1. silicon, complex formed by a H interstitial defect and a C interstitial defect, charge +1, Cs symmetry, local vibrational mode: the 5th highest of 7: r²SCAN harmonic wavenumber 736 cm-1, harmonic wavenumber (D in place of the defect's H) 697 cm-1, harmonic wavenumber (¹³C in place of ¹²C at the defect's C) 715 cm-1
2. α-cristobalite SiO2(101) with 4.9 single silanols per nm², band of the umbrella of CH3 bonded to N (4 modes per cell) at the reacting site before the step O-Hf(C5H5)(NMe2)2* → O-HfH(C5H5)(NMe2)* + MeN=CH2 (earlier: HfCp(NMe2)3 binds at O-H and loses NMe2 as HNMe2), 1.6 nm² cell: rev-vdW-DF2 (remark: such values missed their lab check in r2SCAN+rVV10) harmonic wavenumber (intensity-weighted mean) 1405 cm-1